formula	functional	remark	result
GaSb (100)/SrTiO₃ (100)	r²SCAN+rVV10	-	separation work 0.779 J/m²; shortest interatomic distance across the interface 2.01 Å; interfacial dipole 0.666 eV
Pt (111)/Zr (0001)	r²SCAN+rVV10	-	separation work 5.83 J/m²; shortest interatomic distance across the interface 2.53 Å; contact potential 1.45 eV
R-3 CaSnO3(10-14) on F-43m BP(110)	r²SCAN+rVV10	-	separation work 1.80 J/m²; shortest interatomic distance across the interface 1.47 Å; interfacial dipole -1.37 eV
Cu (111)/LaSeF (10-12), coincidence cell 2	r²SCAN+rVV10	this method failed a lab check: work of separation	separation work 1.08 J/m²
SiC (110) (F-43m)/SrO (100), coincidence cell 2	r²SCAN+rVV10	-	separation work 1.32 J/m²; shortest interatomic distance across the interface 1.68 Å; interfacial dipole 3.17 eV
R-3m Sr3P2O8(01-15) on P-3m1 SrZn2As2(10-11)	r²SCAN+rVV10	-	separation work 0.646 J/m²; shortest interatomic distance across the interface 2.08 Å; interfacial dipole -0.307 eV
Sb₂TeSe₂ (0001)/ZnAl₂S₄ (111)	r²SCAN+rVV10	-	separation work 0.600 J/m²; shortest interatomic distance across the interface 2.58 Å
In (001)/IrO₂ (101), coincidence cell 4	r²SCAN+rVV10	-	separation work 2.50 J/m²; shortest interatomic distance across the interface 2.19 Å; contact potential -1.32 eV
ThCu₂P₂ (10-11)/SnO₂ (100)	r²SCAN+rVV10	-	separation work 1.19 J/m²; shortest interatomic distance across the interface 2.09 Å; interfacial dipole -1.75 eV
ZrSi₂ (021)/CsGeI₃ (11-20)	r²SCAN+rVV10	this method failed a lab check: work of separation	separation work 0.321 J/m²
TiC (100)/HoTe (100)	r²SCAN+rVV10	-	separation work 1.39 J/m²; shortest interatomic distance across the interface 2.35 Å; contact potential 1.28 eV
CaNb₂O₄ (010)/MnPS₃ (001)	r²SCAN+rVV10	-	separation work 0.872 J/m²; shortest interatomic distance across the interface 2.85 Å; interfacial dipole -1.93 eV